bare W(110), reaction Hf(NMe2)4 → C8H23HfN4* + H* (by C-H scission; Hf(NMe2)4 = tetrakis(dimethylamido)hafnium) at a full inhibitor layer of p-toluidine (bound by toluidine → C7H8N* + ½ H2; 2.0 per nm²), less one molecule per cell,, 1.48 nm² cell, gas at 10 Pa / transition-state theory on r2SCAN+rVV10 (remark: not checked against measurements; assumes that the H is carried off; with estimated vibrations) / log10 of the site-normalized net reaction rate in s⁻¹ at 150 °C, with competing channels neglected 3.8 / log10 of the site-normalized net reaction rate in s⁻¹ at 250 °C, with competing channels neglected 2.0 / log10 of the site-normalized net reaction rate in s⁻¹ at 350 °C, with competing channels neglected 0.6
bare molybdenum(110), reaction Mo(CO)6 → Mo(CO)5* + CO* at a full inhibitor layer of butanoic acid (bound by nPrCOOH → C4H7O* + O* + ½ H2; 3.9 per nm²), less one molecule per cell,, 1.54 nm² supercell / r2SCAN+rVV10 (remark: not checked against measurements; a higher saddle may lie on the way; from a constrained structure, not a true saddle) / ETS relative to the separated reactants -0.96 eV / TS energy on the inhibited surface relative to that on the uninhibited surface, each at its best site 4.35 eV
bare a-InGaZnO4, O atom (bonded to H and C, and to Zn of the surface; donating an H bond to O) of intact adsorbed MeOH, coverage 0.86 × 10¹⁴ cm⁻² / HSE06 ΔSCF on r2SCAN+rVV10 geometries (remark: not checked against measurements; one small patch, and a learned potential made the glass) / shift in oxygen 1s binding energy from that of oxygen bonded to hydrogen and carbon in methanol vapour 0.04 eV
clean Si(001)-2×1, calculated in a cell of four dimers, reaction SiH2Cl2(g) → SiH2Cl* + Cl* (dissociative adsorption; the two halves go to facing atoms of two dimer rows) at whichever two nearby dimer atoms give the lowest path (bare Si and bare Si), 1.18 nm² cell / r2SCAN+rVV10 / change in zero-point energy on adsorption, before reaction 0.02 eV